First-principles data

formula & space group & method & mean interband ε2 from 800 to 2500 nm \\
\hline
TaHfTe4 & P2/m & r2SCAN+rVV10 & 13 \\
SrMgZnGa2 & I-4m2 & r²SCAN & 15 \\
InRu4Zr5 & P4/mmm & r²SCAN & 47 \\
Nb2SeS3 & R-3m & r2SCAN+rVV10 & 12 \\
Ni4LaSi4 & I4/m & r²SCAN & 20 \\
Pd8Nb2Ta & C2/m & r²SCAN & 40 \\
Ti2AsTe2 & R-3m & r2SCAN+rVV10 & 15 \\
Au3Cs2Sb4 & Fmmm & r2SCAN+rVV10 & 7.0 \\
RuThH3 & Cmcm & r²SCAN & 5.8 \\
Al2In2IrCa & Pmma & r²SCAN & 17 \\
Mo2WNbB4 & Amm2 & r²SCAN & 43 \\
In2Cu2PdNiTi2 & P-4m2 & r²SCAN & 32 \\
La5BiS4 & I4/mmm & r2SCAN+rVV10 & 8.5 \\
VCr & Imma & r²SCAN & 33 \\
RhBa & Cmcm & r²SCAN & 12 \\
Pt2Sc2Sr & I4/mmm & r²SCAN & 25 \\
Os3Mo & P63/mmc & r²SCAN & 42 \\
Al2Au4Mg & P63/mmc & r²SCAN & 43 \\
Sn2Zn3Rh2 & P63/mmc & r²SCAN & 30 \\
AgMgBaSb2 & I-4m2 & r2SCAN+rVV10 & 9.2 \\
Cu2Ca3Ge4 & C2/m & r²SCAN & 15 \\
Pt2Cu9Au & P4/mmm & r²SCAN & 37 \\
Be3Co & I4/mmm & r²SCAN & 13 \\
AuSn2 & I4/mcm & r²SCAN & 66 \\